Calculated properties

| Formula | Symmetry | Case | Theory | Remark | Surface energy [J/m2] | experiment |
|---|---|---|---|---|---|---|
| hexagonal close-packed rhodium | - | (11-20) surface, 6.8 Å slab | MEAM (force field) | - | 2.89 | - |
| half-Heusler TaFeSb | - | (110) surface, 8.3 Å slab | r2SCAN | - | 2.21 | - |
| Au5CuSn6 | #12 | (100) surface, 13.2 Å slab | r2SCAN | doubtful: it includes the strain energy of another functional's geometry | 0.69 | - |
| Pt2Mo-type VNi2 | Immm | (010) surface, 3.5 Å film | LDA | - | 3.71 | - |
| cobalt digermanide (CoGe2) | #164 | (10-10) surface, 13.1 Å slab | MACE-MPA-0 (machine-learned potential) | - | 0.40 | - |
| B1 cadmium oxide | - | (001) surface, 21.5 Å slab | SevenNet-l3i5 (machine-learned potential) | - | 0.52 | CdO (Fm-3m): mean surface energy 0.5 J/m² (rough surface enthalpy from heat of dissolution of powder, heat of solution calorimetry) |
| antifluorite Na2Se | Fm-3m | (110) surface, 19.3 Å film | r2SCAN | - | 0.40 | - |
| copper (Cu) | - | (110) surface, 5.0 Å slab | LDA | - | 2.09 | Cu (Fm-3m): mean surface energy 1.75 J/m² (in ultra high vacuum or helium) |
| RuCu2Al6 | P-3m1 | (10-10) surface, 14.1 Å film | PET-MAD-S 1.6 (machine-learned potential) | - | 1.65 | - |
| platinum(II) sulfide (PtS) | #131 | (101) surface, 9.0 Å slab | PBE | doubtful: it includes the strain energy of another functional's geometry | 0.84 | - |
| CuO | P42/mmc | (101) surface, 7.7 Å film | PBE | - | 0.59 | - |
| Mg6SiSn2 | #71 | (001) surface, 7.0 Å slab | LDA | doubtful: it includes the strain energy of another functional's geometry | 0.79 | - |
| GaAlP2 | #156 | (11-20) surface, 3.9 Å slab | LDA | doubtful: it includes the strain energy of another functional's geometry | 0.80 | - |
| Zr2NiP | #11 | (010) surface, 7.3 Å slab | MACE-MPA-0 (machine-learned potential) | - | 1.88 | - |
| LaScTe | P4/nmm | (100) surface, 4.4 Å film | MACE-MPA-0 (machine-learned potential) | - | 0.80 | - |
| NiFe | #166 | (11-20) surface, 4.9 Å slab | PBEsol | - | 2.61 | - |